Calculated properties

formula  space group  system  functional  formation energy E_f [eV]
BaSr2Zn  P4mm  neutral Zn vacancy, 32-atom cell, from the pure elements  MACE-MPA-0 (machine-learned potential)  0.71